Computed values

At the DFT-r2SCAN level, Ni7ZnP2 in I4/mmm shows a cell volume per atom of 11.4 Å^3/atom. According to DFT-r2SCAN, Mg2Rh5SiB2 in P4/mbm has a density ρ of 8.23 g/cm3, an E_hull (compound itself excluded from the hull) of -101 meV atom⁻¹, an E_coh per atom of 5.52 eV/atom and a D(EF) of 0.18 per eV per atom. At the DFT-r2SCAN level, K2Ge2Si2O7 in P-3m1 shows a bulk modulus of 64 GPa. According to DFT (LDA), N6Sc8Zr in R-3 has a cell volume per atom of 13.5 Å^3/atom. According to DFT-r2SCAN, a neutral vacancy on the nitrogen sublattice in BLaN2 in R-3c has a change in total supercell magnetisation on introducing a vacancy of 0.00 Bohr magnetons. According to DFT-HSE06, AgGaMg2Se4 in Pmn2_1 has a cell volume per atom of 25.8 Å^3/atom. At the DFT-r2SCAN level, Ge3Rh2 in P6_3/mmc shows a ΔEf of -0.35 eV/atom. According to RPBE, a (001) slab of MoW2 in Fmmm has a DFT-RPBE adsorption energy E_ads of H of -0.62 eV, a ΔE_ads(OH) at the RPBE level of -0.918 eV and an E_ads(H) − E_ads(OH) (RPBE) of 0.29 eV.